Simulation summary

A neutral Sc antisite on the Y site (ScY) in InSc₂Y₂N₅ in C2/m (pure-element reservoirs, 30-atom supercell) was studied in DFT-LDA (remark: doubtful: it includes the strain energy of another functional's geometry), where its formation energy equals 0.02 eV.
A neutral Ni antisite on the In site (NiIn) (6-fold site) in shandite-type In₂Ni₃S₂ (pure-element reservoirs, 28-atom supercell) was studied in DFT (PBEsol), where its formation energy equals 2.36 eV.
Within DFT (PBEsol), a neutral Cd antisite on the Be site (CdBe) in BeCd₃S₂Se₂ in Cmm2 (pure-element reservoirs, 32-atom supercell) is found to have a formation energy of 0.57 eV.
The neutral N vacancy (VN) (next to 3 Ge) in ordered Ge₂.₅Si₀.₅N₄ in I4̄ (pure-element reservoirs, 28-atom supercell) was studied in r2SCAN meta-GGA, where its formation energy equals 2.81 eV.
A neutral Cs vacancy in CsRb in P4/mmm (32-atom cell, Cs-rich) was studied in PET-OMat-S (machine-learned potential) (remark: doubtful: it relaxed to a cell whose proportions differ from the given one's by over 8%), where its formation energy equals 0.24 eV.
The neutral N vacancy (VN) (site 4 of 4) in Al₅GaN₆ in R3 (pure-element reservoirs, 48-atom supercell) was studied in DFT (PBE), where its formation energy equals 5.19 eV.
The neutral F vacancy (VF) in ReO3-type aluminum fluoride (in the aluminum-rich limit, using a cell of 32 atoms) was studied in r2SCAN meta-GGA, where its formation energy equals 2.14 eV.
A neutral H interstitial in rutile TiO2 in P42/mnm (24-atom cell, O-rich) was studied in DFT (PBEsol), where its formation energy equals 0.15 eV.
The neutral In vacancy (VIn) in Al₂GaInO₆ in R3 (pure-element reservoirs, 40-atom supercell) was studied in WC (remark: doubtful: it includes the strain energy of another functional's geometry), where its formation energy equals 8.17 eV.
A neutral B antisite on the Ga site (BGa) in GaBN₂ in P3m1 (pure-element reservoirs, 36-atom supercell) was studied in WC (remark: doubtful: it includes the strain energy of another functional's geometry), where its formation energy equals -2.46 eV.
A neutral Co antisite on the Cu site (CoCu) in stannite-type copper cobalt tin sulfide (pure-element reservoirs, 32-atom supercell) was studied in r2SCAN meta-GGA (remark: doubtful: it includes the strain energy of another functional's geometry), where its formation energy equals 0.65 eV.
Within DFT-LDA, a neutral Ge antisite on the Si site (GeSi) (next to 4 Ge) in Ge₅Si₂ in P1̄ (in the germanium-rich limit, using a cell of 28 atoms) (remark: doubtful: it includes the strain energy of another functional's geometry) is found to have a formation energy of 0.01 eV.
A neutral Se antisite on the Te site (SeTe) in a sheet of GaInSeTe (pure-element reservoirs, 36-atom supercell) was studied in PET-OMAD-S (machine-learned potential), where its formation energy equals -0.62 eV.
Within PBE+D3(BJ), a neutral S vacancy (site 2 of 3) in Mo2S3Se in Pmn21 (24-atom cell, from the pure elements) is found to have a formation energy of 3.38 eV.
Within PET-OMat-S+D3(BJ) (machine-learned potential), the neutral Ag vacancy (VAg) in rock-salt silver bromide in Fm3̄m (in the silver-rich limit, using a cell of 32 atoms) is found to have a formation energy of 0.09 eV.
A neutral Si-on-Nb antisite in NbSiC2 in P63mc (32-atom cell, from the pure elements) was studied in BLYP (remark: doubtful: it includes the strain energy of another functional's geometry), where its formation energy equals -0.14 eV.